Crystal  Symmetry  Functional  Lowest Γ-point phonon frequency excluding acoustic modes (imaginary reported as negative) [1/cm]
ZrOSe  P213  SevenNet-l3i5 (machine-learned potential)  112.6
La2HgSnO6  P4/mmm  MACE-MPA-0 (machine-learned potential)  -216.5